First-principles data

compound	symmetry	theory	result
Rb<sub>5</sub>NpS<sub>6</sub>	C2/m	r2SCAN+rVV10	mean Bader charge (Rb) 0.81 e; mean Bader charge (Np) 2.03 e; mean Bader charge (S) -1.01 e
Sc<sub>8</sub>As<sub>3</sub>P<sub>3</sub>S	R-3m	r2SCAN meta-GGA	states at the Fermi level per eV per atom of its element (Sc 3d) 0.55; states at the Fermi level per eV per atom of its element (As 4s) 0.001; states at the Fermi level per eV per atom of its element (As 4p) 0.063; states at the Fermi level per eV per atom of its element (P 3p) 0.053; states at the Fermi level per eV per atom of its element (S 3p) 0.011
C<sub>12</sub>H<sub>12</sub>Cl<sub>3</sub>N<sub>2</sub>Sb	P-1	r2SCAN+rVV10	mean Bader basin volume (N) 14.4 Å³; mean Bader basin volume (H) 6.3 Å³; mean Bader basin volume (C) 10.2 Å³; mean Bader basin volume (Sb) 19.8 Å³; mean Bader basin volume (Cl) 33.1 Å³
Sc<sub>6</sub>GeSe<sub>5</sub>	C2/m	r2SCAN meta-GGA	nearest neighbours (Sc–Ge) 2.63 Å; nearest neighbours (Sc–Se) 2.73 Å
Zr<sub>6</sub>CoIn<sub>2</sub>	P-62m	r2SCAN meta-GGA	bulk modulus 105 GPa
pentlandite Co<sub>8</sub>FeS<sub>8</sub>	-	r2SCAN with spin–orbit coupling	orbital moments (spins along a, Co) 0.008 μB; orbital moments (spins along a, Fe) 0.003 μB
TlZnInSe<sub>3</sub>	P2<sub>1</sub>/m	r2SCAN+rVV10	field gradient Vzz (Tl) 4.48 ×10²¹ V/m²; field gradient's asymmetry (Tl) 0.53; field gradient Vzz (Zn) 0.96 ×10²¹ V/m²; field gradient's asymmetry (Zn) 0.95; quadrupole coupling size (Zn) 2.84 MHz; highest NQR line (Zn) 0.756 MHz
Cr2Ni9Zn	P4/mmm	r2SCAN meta-GGA	reflectance (450 nm) 64 %; reflectance (550 nm) 70 %; reflectance (633 nm) 72 %; reflectance (650 nm) 72 %